Simulation summary

Interstitial He at the intrinsic stacking fault on (111) in InP (F-43m) (charge 0, relative to its lowest site in the bulk) was studied in r2SCAN (VASP) (remark: not checked against measurements), where its site energy (1.7 Å from the fault's middle towards the anion face, beside 1 In and 1 P) equals 0.600 eV, its site energy (1.8 Å from the fault's middle towards the anion face, beside 3 In and 3 P) equals -0.170 eV, its site energy (4.7 Å from the fault's middle towards the cation face, beside 4 In) equals 0.004 eV, its site energy (11.6 Å from the fault's middle towards the anion face, beside 4 P) equals 0.095 eV and its site energy (12.4 Å from the fault's middle towards the cation face, beside 4 P) equals 0.095 eV. Within ωB97M-V//ωB97X-D3(BJ), gaseous CH3CH2CH(CH3)NH (remark: not checked against measurements) is found to have an adiabatic ionization energy (the cation is rearranged) of 4.68 eV.